Calculated properties

DFT (r2SCAN) predicts that the (0001) surface of K2Sc6Se3S6 in P-31m has a work function of 1.14 eV.

r²SCAN+rVV10 predicts that the In₆AlAs₇(112̄3) surface in R3 (remark: may be polar) has a surface energy of 0.86 J/m2.

r²SCAN+rVV10 predicts that Zn₆In₅GaAs₆Te₆ in Pmm2 has a net moment of 0.00 μB/atom.

DFT (r2SCAN) predicts that LaGe₂ in Cmcm has a net moment of 0.00 μB/atom.

DFT (r2SCAN) predicts that CsRh₁₀Al₈Te₂ in Amm2 has a density of 7.48 g/cm³, an energy above competing phases of 17 meV/atom, a cohesive energy of 5.23 eV/atom and a states at Fermi level of 0.30 per eV per atom.

DFT (r2SCAN) gives W₈ReAl₂Si₆ in I4mm a density of 12.86 g/cm³, an energy above competing phases of 12 meV/atom, a cohesive energy of 6.50 eV/atom and a states at Fermi level of 0.27 per eV per atom.

r²SCAN+rVV10 gives Bi₃Sb₅O₁₂ in I4̄3m a shear modulus of 35 GPa and a Young's modulus of 88 GPa.

hybrid DFT (HSE06) gives AcP in Fm3̄m a calculated least direct gap of 0.75 eV and a calculated band gap with spin-orbit coupling of 0.48 eV.